Calculated properties

Compound  Symmetry  System  Theory  Result  observed
Ge<sub>4</sub>SnC<sub>3</sub>  P3m1, No. 156  +0.5% biaxial strain in the (0001) plane  PET-OMat-S (machine-learned potential)  mean atomic volume 16.2 Å^3/atom  -
AlB<sub>3</sub>N<sub>4</sub>  Pm, No. 6  -1% uniaxial strain along [100]  rev-vdW-DF2  longest Al bond length in the first coordination shell 1.953 angstrom; average lateral strain 0.114 %  -
NbTaSc<sub>2</sub>Se<sub>6</sub>  R3, No. 146  at 0.5 GPa  GGA-PBE  DOS within ~0.2 eV of E<sub>F</sub> 0.502 states/eV per atom  -
wurtzite GaN  P63mc  +1% biaxial strain in the (0001) plane  GGA-PBE  mean high-frequency relative permittivity 5.846; orientationally averaged refractive index in the long-wavelength limit 2.418  unstrained GaN (P63mc): electronic permittivity 5.2, refractive index 2.33